First-principles data

[PBE] InGaAlAs3 (P3m1), (11-20) surface, 8.3 Å film: mean distance to the closest neighbouring atom = 2.499 angstrom, slab thickness d between the centres of the outermost atoms = 7.177 angstrom, shortest interatomic distance d_min = 2.453 angstrom